Computed values

α-LiPrW2O8 was studied in HSE06 (remark: 4f levels left out), where its calculated E_g^dir equals 5.14 eV, its calculated E_g (with SOC) equals 4.96 eV and its calculated SOC-corrected minimum direct gap equals 5.08 eV.